Calculated properties

PBEsol run on gamma-trititanium pentoxide (C2/c, No. 15), Ti-site Bi (site 1 of 2), 1 in 12 finished: density of states within about 0.4 eV of the Fermi level = 0.529 states/eV per atom
PBEsol run on Al2AsP (Pmn2_1, No. 31), (100) face, 3.9 Å film finished: calculated smallest direct gap = 2.123 eV